Simulation summary

When α-MnS in #225 is calculated with r2SCAN, quasi-harmonic to first order, the mean linear thermal expansion at 300 K by r2SCAN is 14.6 10⁻⁶/K, the mean linear thermal expansion from 300 to 1000 K by r2SCAN is 15.3 10⁻⁶/K and the mean Grüneisen parameter at 300 K by r2SCAN is 1.61.
When nickel cobalt oxide (Ni3CoO4) in #221 is calculated with r2SCAN, the bulk modulus is 212 GPa.
We ran r2SCAN+U on sodium barium iron oxide (NaBaFe2O6) in #166 and found that its formation energy is -1.72 eV/atom.
We ran PBEsol on ordered Hf0.5Zr0.5Co in #225 (remark: the magnetic order is undecided) and found that its magnetic moment is 0.00 μB/atom.
When indium titanium chloride (In2TiCl6) in #225 is calculated with HSEsol, the calculated band gap is 2.21 eV.
We ran r2SCAN+U on barium cobalt technetium oxide (Ba2CoTcO6) in #225 and found that its largest atomic moment is 2.63 μB, its magnetisation is 0.18 T and its lead of parallel spins over the best other order is 10 meV per magnetic atom.
We ran r2SCAN on Cu2Sb-type MnFeAs and found that its formation energy is -0.29 eV/atom.
We ran r2SCAN+U on AgMoF6 in P42/mcm and found that its calculated band gap is 1.52 eV.
We ran r2SCAN+rVV10 on cesium lead copper chloride (Cs2PbCuCl6) in #139 and found that its magnetic moment is 0.00 μB/atom.
We ran vdW-DF2 on (C4H8O2)(Br2) in #12 and found that its magnetic moment is 0.00 μB/atom.
We ran PBEsol+DMFT at 600 K on manganese vanadium oxide (MnVO3) in #2 (double counting: following, kelvin: 600) and found that its magnetic ions' share of the states at the poorer edge of that gap is 82 %.
When Si in #122 (non-spin-polarized) is calculated with PBE, the calculated band gap is 0.16 eV. Experiment gives Si (phase not stated) a band gap of 1.12 eV (298 K, indirect, bulk).
We ran r2SCAN on YRhIr intermetallic in #74 and found that its magnetic moment is 0.00 μB/atom.
We ran BEEF-vdW on niobium nitride (Nb3N5) in #63 (compare: mixture) and found that its formation energy in BEEF-vdW is -0.792 eV per atom, its spread of the formation energy over BEEF-vdW's ensemble is 0.214 eV per atom, its spread of the energy above the mixture of its competing phases is 94 meV per atom and its share of the ensemble in which it lies below the mixture of its competing phases is 25 %.
We ran r2SCAN+U+rVV10 on iron molybdenum iodide (Fe2MoI6) in #2 and found that its formation energy is -0.38 eV/atom.
We ran r2SCAN on B2 LaMg and found that its states at Fermi level is 1.06 per eV per atom.